{"formula": "strontium gallate", "sg": "#173", "xc": "DFT (r2SCAN)", "maximum directional lattice thermal conductivity at room temperature from the Boltzmann transport equation with r2SCAN [W m⁻¹ K⁻¹]": 1.12}